Calculated properties

When an unsupported (001) nanosheet comprising 6 cationic layers of orthorhombic Pca21-ZrO2 (polar axis c, 1×2 cell, with 2 × (OH⁻ added on the positive face and H⁺ added on the negative face), doped with 1 Ge for Zr per 53 Å² cell, dopants in the middle layers) is calculated with one-shot HSE06 on r2SCAN+rVV10 orbitals and geometries (remark: not checked against measurements), the energy to incorporate germanium from rutile-structured GeO2 while expelling monoclinic ZrO2 is 0.709 eV per Ge.